Simulation summary

At the r2SCAN level, PbWO5 in Pm, monoclinic shows an avg. NN distance at the Pb site (6 neighbors) of 2.201 Å.
At the PBEsol level, Ba2SrPb3O9 in Pm shows an avg. NN distance at the Pb site (6 neighbors) of 2.149 Å.
At the PBE level, PbGeSi2O8 in Pm, monoclinic shows an avg. NN distance at the Pb site (6 neighbors) of 2.152 Å.
According to PBEsol, Na6PbWO8 in P2, monoclinic has an avg. NN distance at the Pb site (6 neighbors) of 2.223 Å.
According to PBE, Pb2SSeTe2 in C2/m, monoclinic has an avg. NN distance at the Pb site (6 neighbors) of 3.029 Å.
According to rev-vdW-DF2, PbWSe4 in P2/m has an avg. NN distance at the Pb site (6 neighbors) of 2.969 Å.
At the PBE level, PbGe4SiN8 in C2/m, monoclinic shows an avg. NN distance at the Pb site (6 neighbors) of 2.194 Å.